We ran r²SCAN+U+rVV10 on LiNiBr4 (P21/c) and found that its distance between the nearest nickel and bromine atoms is 2.42 Å and its distance between the nearest lithium and bromine atoms is 2.61 Å. When Ge₂I₂Te (R3̄m) is calculated with r²SCAN+rVV10, the heat of formation is -0.2 eV atom⁻¹. When LiAlI₄ (lithium tetraiodoaluminate) (I4̄) is calculated with HSE06 hybrid DFT, the calculated band gap is 4.6 eV. When CsEuO₂ (P6₃/mmc) is calculated with HSE06 hybrid DFT, the calculated E_g^dir is 3.45 eV. We ran r2SCAN meta-GGA on P₂Sc₃Se (P3̄m1) and found that its V_zz at the P nucleus is 0.30 ×10²¹ V/m², its quadrupole asymmetry parameter for phosphorus is 0.00, its V_zz at the Se nucleus is 1.38 ×10²¹ V/m² and its quadrupole asymmetry parameter for selenium is 0.00. We ran r2SCAN meta-GGA on scheelite-type silver pertechnetate (I4₁/a) and found that its effective mass of conduction electrons within the a–b plane is 1.2 m0 and its electron m* (∥ c) is 2.2 m0. We ran r²SCAN+rVV10 on AlBaBrCl₄ (C2/m) and found that its convex hull distance ΔE_hull is 93 meV/atom, its cohesive energy is 3.99 eV atom⁻¹ and its density ρ is 2.65 g/cm3. When AmBiO₆Sr₂ (P2₁/c) is calculated with HSE06 hybrid DFT, the calculated E_g^dir is 1.52 eV.